Simulation summary

crystal; space group; case; functional; remark; result
chalcopyrite zinc germanium diarsenide; -; Ni replacing Zn, 25% Ni doping; DFT (LDA); -; theoretical gap between filled and empty levels 0.000 eV
In2TeSe; P-6m2; As replacing Te, 12.5% As doping; HSE06+D3(BJ); -; theoretical gap between filled and empty levels 0.000 eV
ReBa2LiN4; P21/m; W replacing Re, sublattice concentration 1/4; CAM-B3LYP; -; "theoretical gap between filled and empty levels 4.147 eV; net spin moment of the cell 1 μB; largest spin moment on one atom 0.585 μB"
Sr2MgZnBi4; C2; -; DFT-HSE06; -; theoretical gap between filled and empty levels 0.124 eV
CaBa2S3; P-3m1; Sb replacing S (next to 3 Ba and 3 Ca), sublattice concentration 1/12; B3LYP; -; "theoretical gap between filled and empty levels 1.156 eV; net spin moment of the cell 1 μB; largest spin moment on one atom 0.462 μB"
Hg2Zn2STe3; Cm; neutral Zn-on-Hg antisite (next to 2 S and 2 Te), 32-atom cell; DFT-PBEsol; -; theoretical gap between filled and empty levels 0.000 eV
Sn3CdPb3Te7; P1; -; DFT (LDA); doubtful: the cell may not be fully relaxed; theoretical gap between filled and empty levels 0.176 eV
tetragonal LaVO4; I41/amd; H substituting for O, 12.5% H; DFT-PBEsol; -; theoretical gap between filled and empty levels 0.137 eV